DFT results

Task: estimate the r²SCAN+rVV10 result for the reaction O-Mn(iPr-amd)* + H2 → O-MnH* + HiPr-amd (co-reactant's ligand exchange; following O-H* + Mn(iPr-amd)2 → O-Mn(iPr-amd)* + HiPr-amd; the grafted Mn is bonded to one O and one OH of the surface; iPr-amd = N,N'-diisopropylacetamidinato) on α-cristobalite SiO2(101) with single silanols (one OH per surface Si) at 4.9 per nm² (A = 1.63 nm² per surface cell).
Answer: ΔZPE‡ (transition state minus adsorbed state) 0.03 eV, change in the transition-state energy on including ZPE, versus separated reactants 0.10 eV, zero-point vibrational contribution to ΔE_ads in the pre-reaction state 0.07 eV and zero-point correction to ΔE_rxn, from the separated reactants to the separated products 0.23 eV